[LDA] HfZrH4 (hafnium zirconium hydride) (Imma, orthorhombic), neutral interstitial oxygen atom (O_i), cell size N_atoms = 24: density of states within about 0.4 eV of the Fermi level = 0.253 states/eV per atom
[optB88-vdW] niobium(IV) selenide, substitutional arsenic impurity at the selenium site (As_Se) in a sheet, 3.12% As-doped (remark: doubtful: the cells may differ in a second way, such as a distortion that only some of them made, so their differences needn't come from the stated change): density of states within about 0.4 eV of the Fermi level = 0.673 states/eV per atom
[TPSS] WNbS2Se2 (P-6m2, hexagonal), substitutional bismuth impurity at the tungsten site (Bi_W), 1 of 4 replaced: density of states within about 0.4 eV of the Fermi level = 0.508 states/eV per atom
[MS2] CSi5 (C2/m, monoclinic): density of states within about 0.4 eV of the Fermi level = 0.033 states/eV per atom
[optB86b-vdW] W3Mo (R-3m), under +1% of biaxial strain in the (0001) plane ({111} on the underlying cubic axes) (remark: doubtful): density of states within about 0.4 eV of the Fermi level = 0.530 states/eV per atom
[GGA-PBE] Pt3SSe5 (P3m1), Sb substituting for S, 1 in 4: density of states within about 0.4 eV of the Fermi level = 0.237 states/eV per atom
[PBE+D3(BJ)] alpha-SnO (P4/nmm), under -0.75% of biaxial strain in the (001) plane: density of states within about 0.4 eV of the Fermi level = 0.050 states/eV per atom
[GGA-PBEsol] Ti2SiGe (Pmmm, orthorhombic): density of states within about 0.4 eV of the Fermi level = 0.628 states/eV per atom